Calculated properties

CrO2Cl2 on an otherwise clean Cu(111) surface, coverage 1.14 per nm², intact by r2SCAN+rVV10 => shortest adsorbate–surface Cl–Cu distance 2.54 Å, shortest adsorbate–surface O–Cu distance 1.98 Å, largest Cr-O bond length change, adsorbed minus free molecule 0.256 Å, largest Cr-Cl bond length change, adsorbed minus free molecule 0.194 Å